Formula & Space group & System & Functional & Remark & Result \\
\hline
Ni$_{2}$Zn$_{3}$Ge (nickel zinc germanide) & Fd-3m & r2SCAN-relaxed structure & HSE06 hybrid DFT & - & ballistic conductance per unit area across the (001) plane 0.558 ×10¹⁵ S/m²; ballistic conductance per unit area across the (110) plane 0.567 ×10¹⁵ S/m²; ballistic conductance per unit area across the (111) plane 0.564 ×10¹⁵ S/m² \\
Nb$_{3}$Ru$_{5}$B$_{2}$ (niobium ruthenium boride) & P4/mbm & r2SCAN-relaxed structure & LAK & - & ballistic conductance per unit area across the (001) plane 0.375 ×10¹⁵ S/m²; ballistic conductance per unit area across the (100) plane 0.0937 ×10¹⁵ S/m²; ballistic conductance per unit area across the (110) plane 0.0950 ×10¹⁵ S/m²; ballistic conductance per unit area across the (101) plane 0.362 ×10¹⁵ S/m²; ballistic conductance per unit area across the (111) plane 0.350 ×10¹⁵ S/m² \\
Zr$_{5}$Ni$_{4}$Al intermetallic & P4/m & r2SCAN-relaxed structure & r2SCAN meta-GGA & - & ballistic conductance per unit area across the (001) plane 0.463 ×10¹⁵ S/m²; ballistic conductance per unit area across the (100) plane 0.300 ×10¹⁵ S/m²; ballistic conductance per unit area across the (110) plane 0.305 ×10¹⁵ S/m²; ballistic conductance per unit area across the (101) plane 0.446 ×10¹⁵ S/m²; ballistic conductance per unit area across the (111) plane 0.432 ×10¹⁵ S/m² \\
HfMoP (hafnium molybdenum phosphide) & P-62m & r2SCAN-relaxed structure & r2SCAN meta-GGA & - & ballistic conductance per unit area across the (0001) plane 0.373 ×10¹⁵ S/m²; ballistic conductance per unit area across the (10-10) plane 0.219 ×10¹⁵ S/m²; ballistic conductance per unit area across the (11-20) plane 0.219 ×10¹⁵ S/m²; ballistic conductance per unit area across the (10-11) plane 0.344 ×10¹⁵ S/m² \\
CrB-type scandium monosilicide & - & r2SCAN-relaxed structure, c < a < b & DFT (PBEsol) & - & ballistic conductance per unit area across the (001) plane 0.825 ×10¹⁵ S/m²; ballistic conductance per unit area across the (100) plane 0.260 ×10¹⁵ S/m²; ballistic conductance per unit area across the (010) plane 0.327 ×10¹⁵ S/m²; ballistic conductance per unit area across the (110) plane 0.278 ×10¹⁵ S/m²; ballistic conductance per unit area across the (101) plane 0.635 ×10¹⁵ S/m²; ballistic conductance per unit area across the (011) plane 0.778 ×10¹⁵ S/m² \\
L21 Ni$_{2}$TaAl & - & - & r2SCAN meta-GGA & not checked against measurements; the lattice has imaginary phonons at 295 K in one or more functionals & ballistic conductance per unit area across the (001) plane 0.586 ×10¹⁵ S/m²; ballistic conductance per unit area across the (110) plane 0.621 ×10¹⁵ S/m²; ballistic conductance per unit area across the (111) plane 0.653 ×10¹⁵ S/m²; direction-averaged specific Sharvin conductance 0.624 ×10¹⁵ S/m² \\
SrPd$_{3}$O$_{4}$ (strontium palladium oxide) & Pm-3n & r2SCAN-relaxed structure & DFT (PBEsol) & it has a gap, or nearly one, in some functional, so may be no metal & ballistic conductance per unit area across the (001) plane 0.0801 ×10¹⁵ S/m²; ballistic conductance per unit area across the (110) plane 0.0819 ×10¹⁵ S/m²; ballistic conductance per unit area across the (111) plane 0.0821 ×10¹⁵ S/m² \\
CaRh2Ge2 & I4/mmm & - & r2SCAN meta-GGA & not checked against measurements & ballistic conductance per unit area across the (001) plane 0.481 ×10¹⁵ S/m²; ballistic conductance per unit area across the (100) plane 0.368 ×10¹⁵ S/m²; ballistic conductance per unit area across the (110) plane 0.367 ×10¹⁵ S/m²; ballistic conductance per unit area across the (101) plane 0.391 ×10¹⁵ S/m²; ballistic conductance per unit area across the (111) plane 0.375 ×10¹⁵ S/m²; direction-averaged specific Sharvin conductance 0.407 ×10¹⁵ S/m² \\
In5Bi3 & I4/mcm & r2SCAN structure & r2SCAN+SOC & without dispersion, so weakly bound layers or chains may lie too far apart & ballistic conductance per unit area across the (001) plane 0.213 ×10¹⁵ S/m²; ballistic conductance per unit area across the (100) plane 0.254 ×10¹⁵ S/m²; ballistic conductance per unit area across the (110) plane 0.258 ×10¹⁵ S/m²; ballistic conductance per unit area across the (101) plane 0.246 ×10¹⁵ S/m²; ballistic conductance per unit area across the (111) plane 0.251 ×10¹⁵ S/m² \\
geversite (platinum diantimonide) & - & r2SCAN-relaxed structure & DFT (PBEsol) & it has a gap, or nearly one, in some functional, so may be no metal & ballistic conductance per unit area across the (001) plane 0.0540 ×10¹⁵ S/m²; ballistic conductance per unit area across the (110) plane 0.0529 ×10¹⁵ S/m²; ballistic conductance per unit area across the (111) plane 0.0529 ×10¹⁵ S/m² \\
Sr$_{3}$In$_{11}$ intermetallic & Immm & r2SCAN-optimized geometry with lattice parameters a < b < c & HSE06 hybrid DFT & - & ballistic conductance per unit area across the (001) plane 0.354 ×10¹⁵ S/m²; ballistic conductance per unit area across the (100) plane 0.384 ×10¹⁵ S/m²; ballistic conductance per unit area across the (010) plane 0.315 ×10¹⁵ S/m²; ballistic conductance per unit area across the (110) plane 0.378 ×10¹⁵ S/m²; ballistic conductance per unit area across the (101) plane 0.380 ×10¹⁵ S/m²; ballistic conductance per unit area across the (011) plane 0.344 ×10¹⁵ S/m² \\
Li$_{3}$Tl intermetallic & Fm-3m & r2SCAN-relaxed structure & LAK & - & ballistic conductance per unit area across the (001) plane 0.725 ×10¹⁵ S/m²; ballistic conductance per unit area across the (110) plane 0.719 ×10¹⁵ S/m²; ballistic conductance per unit area across the (111) plane 0.736 ×10¹⁵ S/m² \\
Ni2SnP & Pnma & r2SCAN structure, axes b < c < a & r2SCAN meta-GGA & - & ballistic conductance per unit area across the (111) plane 0.573 ×10¹⁵ S/m² \\
L12 Zr$_{3}$In & - & r2SCAN-relaxed structure & LAK & - & ballistic conductance per unit area across the (001) plane 0.502 ×10¹⁵ S/m²; ballistic conductance per unit area across the (110) plane 0.506 ×10¹⁵ S/m²; ballistic conductance per unit area across the (111) plane 0.489 ×10¹⁵ S/m² \\
TaRhTe4 & Pmn21 & r2SCAN structure, axes a < b < c & r2SCAN+SOC & without dispersion, so weakly bound layers or chains may lie too far apart; its Fermi surface is small, so slight doping could change this greatly & ballistic conductance per unit area across the (111) plane 0.0411 ×10¹⁵ S/m² \\
hexagonal Mg$_{2}$Ni & - & r2SCAN-relaxed structure & LAK & - & ballistic conductance per unit area across the (0001) plane 0.576 ×10¹⁵ S/m²; ballistic conductance per unit area across the (10-10) plane 0.455 ×10¹⁵ S/m²; ballistic conductance per unit area across the (11-20) plane 0.461 ×10¹⁵ S/m²; ballistic conductance per unit area across the (10-11) plane 0.469 ×10¹⁵ S/m² \\
ZrOs intermetallic & Pm-3m & r2SCAN-relaxed structure & DFT (PBEsol) & - & ballistic conductance per unit area across the (001) plane 0.409 ×10¹⁵ S/m²; ballistic conductance per unit area across the (110) plane 0.423 ×10¹⁵ S/m²; ballistic conductance per unit area across the (111) plane 0.430 ×10¹⁵ S/m² \\
ScPtZn intermetallic & Cmcm & r2SCAN-relaxed structure, a < c < b & DFT (PBEsol) & - & ballistic conductance per unit area across the (111) plane 0.616 ×10¹⁵ S/m² \\
α-lanthanum & - & r2SCAN-relaxed structure & DFT (PBEsol) & the structure isn't fully relaxed; the lattice has imaginary phonons at 295 K in one or more functionals & ballistic conductance per unit area across the (0001) plane 0.628 ×10¹⁵ S/m²; ballistic conductance per unit area across the (10-10) plane 0.584 ×10¹⁵ S/m²; ballistic conductance per unit area across the (11-20) plane 0.586 ×10¹⁵ S/m²; ballistic conductance per unit area across the (10-11) plane 0.595 ×10¹⁵ S/m² \\
RhTe & P63/mmc & r2SCAN structure & r2SCAN meta-GGA & - & ballistic conductance per unit area across the (0001) plane 0.903 ×10¹⁵ S/m²; ballistic conductance per unit area across the (10-10) plane 0.654 ×10¹⁵ S/m²; ballistic conductance per unit area across the (11-20) plane 0.669 ×10¹⁵ S/m²; ballistic conductance per unit area across the (10-11) plane 0.708 ×10¹⁵ S/m² \\
MgGa$_{2}$ intermetallic & Pbam & r2SCAN-relaxed structure, c < a < b & r2SCAN meta-GGA & - & ballistic conductance per unit area across the (111) plane 0.496 ×10¹⁵ S/m² \\
CaCd$_{2}$ intermetallic & Imma & r2SCAN-optimized geometry with lattice parameters a < b < c & DFT (PBEsol) & - & ballistic conductance per unit area across the (111) plane 0.523 ×10¹⁵ S/m² \\
CaPd$_{5}$ intermetallic & P6/mmm & - & LAK & not checked against measurements & ballistic conductance per unit area across the (0001) plane 0.873 ×10¹⁵ S/m²; ballistic conductance per unit area across the (10-10) plane 0.593 ×10¹⁵ S/m²; ballistic conductance per unit area across the (11-20) plane 0.606 ×10¹⁵ S/m²; ballistic conductance per unit area across the (10-11) plane 0.841 ×10¹⁵ S/m²; direction-averaged specific Sharvin conductance 0.757 ×10¹⁵ S/m² \\
Sr$_{2}$Cu$_{2}$O$_{5}$ (strontium copper oxide) & Pbam & r2SCAN-relaxed structure, c < a < b & DFT (PBEsol) & it has a gap, or nearly one, in some functional, so may be no metal & ballistic conductance per unit area across the (111) plane 0.291 ×10¹⁵ S/m² \\
ScAgSn & P-62m & r2SCAN structure & r2SCAN meta-GGA & - & ballistic conductance per unit area across the (0001) plane 0.142 ×10¹⁵ S/m²; ballistic conductance per unit area across the (10-10) plane 0.0878 ×10¹⁵ S/m²; ballistic conductance per unit area across the (11-20) plane 0.0854 ×10¹⁵ S/m²; ballistic conductance per unit area across the (10-11) plane 0.130 ×10¹⁵ S/m² \\
L12 Ag$_{3}$In & - & - & TASK & not checked against measurements & ballistic conductance per unit area across the (001) plane 0.796 ×10¹⁵ S/m²; ballistic conductance per unit area across the (110) plane 0.849 ×10¹⁵ S/m²; ballistic conductance per unit area across the (111) plane 0.838 ×10¹⁵ S/m²; direction-averaged specific Sharvin conductance 0.827 ×10¹⁵ S/m² \\
ThCr2Si2-type SrCo$_{2}$Si$_{2}$ & I4/mmm & r2SCAN-relaxed structure & LAK & - & ballistic conductance per unit area across the (001) plane 0.374 ×10¹⁵ S/m²; ballistic conductance per unit area across the (100) plane 0.315 ×10¹⁵ S/m²; ballistic conductance per unit area across the (110) plane 0.316 ×10¹⁵ S/m²; ballistic conductance per unit area across the (101) plane 0.342 ×10¹⁵ S/m²; ballistic conductance per unit area across the (111) plane 0.325 ×10¹⁵ S/m² \\
Nb$_{5}$Ga$_{4}$ intermetallic & P6$_{3}$/mcm & r2SCAN-relaxed structure & DFT (PBEsol) & - & ballistic conductance per unit area across the (0001) plane 0.327 ×10¹⁵ S/m²; ballistic conductance per unit area across the (10-10) plane 0.282 ×10¹⁵ S/m²; ballistic conductance per unit area across the (11-20) plane 0.283 ×10¹⁵ S/m²; ballistic conductance per unit area across the (10-11) plane 0.320 ×10¹⁵ S/m² \\
ScCuSi (scandium copper silicide) & P-62m & r2SCAN-relaxed structure & LAK & - & ballistic conductance per unit area across the (0001) plane 0.224 ×10¹⁵ S/m²; ballistic conductance per unit area across the (10-10) plane 0.134 ×10¹⁵ S/m²; ballistic conductance per unit area across the (11-20) plane 0.130 ×10¹⁵ S/m²; ballistic conductance per unit area across the (10-11) plane 0.202 ×10¹⁵ S/m² \\
Ba$_{3}$Ir$_{4}$Ge$_{16}$ (barium iridium germanide) & I4/mmm & r2SCAN-relaxed structure & r2SCAN+SOC & - & ballistic conductance per unit area across the (001) plane 0.176 ×10¹⁵ S/m²; ballistic conductance per unit area across the (100) plane 0.262 ×10¹⁵ S/m²; ballistic conductance per unit area across the (110) plane 0.255 ×10¹⁵ S/m²; ballistic conductance per unit area across the (101) plane 0.259 ×10¹⁵ S/m²; ballistic conductance per unit area across the (111) plane 0.253 ×10¹⁵ S/m² \\
LaMgRh intermetallic & Pnma & structure optimized with r2SCAN, axes chosen so that c > a > b & HSE06 hybrid DFT & - & ballistic conductance per unit area across the (001) plane 0.199 ×10¹⁵ S/m²; ballistic conductance per unit area across the (100) plane 0.257 ×10¹⁵ S/m²; ballistic conductance per unit area across the (010) plane 0.349 ×10¹⁵ S/m²; ballistic conductance per unit area across the (110) plane 0.330 ×10¹⁵ S/m²; ballistic conductance per unit area across the (101) plane 0.254 ×10¹⁵ S/m²; ballistic conductance per unit area across the (011) plane 0.346 ×10¹⁵ S/m² \\
La$_{5}$Pb$_{3}$P (lanthanum lead phosphide) & P6$_{3}$/mcm & r2SCAN-relaxed structure & LAK & its Fermi surface is small, so slight doping could change this greatly & ballistic conductance per unit area across the (0001) plane 0.0307 ×10¹⁵ S/m²; ballistic conductance per unit area across the (10-10) plane 0.0282 ×10¹⁵ S/m²; ballistic conductance per unit area across the (11-20) plane 0.0285 ×10¹⁵ S/m²; ballistic conductance per unit area across the (10-11) plane 0.0305 ×10¹⁵ S/m² \\